r2SCAN predicts that the point defect Znᵢ in 4H-carborundum (4H polytype, charge +2) has a Zn self-force constant along the softest principal axis of 21.1 eV/Å², a Zn self-force constant in the principal direction of intermediate stiffness of 21.1 eV/Å² and a largest eigenvalue of the on-site force-constant matrix of Zn of 21.2 eV/Å².